Simulation summary

| Formula | Symmetry | Theory | Result |
|---|---|---|---|
| CsPdUS3 | Cmcm | r²SCAN+rVV10 | electron density of states mass 13 m_e; effective density of conduction states at 300 K 1.2e+21 per cm³; distance to the next conduction band of its spin 0.00 eV; hole mass 2.2 m_e; hole density of states mass 6.2 m_e; effective density of valence states at 300 K 3.8e+20 per cm³ |
| Ni5ZnGa2 | I4/mmm | r2SCAN meta-GGA | unscreened plasma energy of free electrons 5.01 eV; least unscreened plasma energy over polarisations 3.92 eV; lowest plasmon 15.02 eV; plasmonic quality −ε1/ε2 at 633 nm 0.39; sunlight absorbed by an opaque piece 39 %; daylight through a 10 nm film 31 % |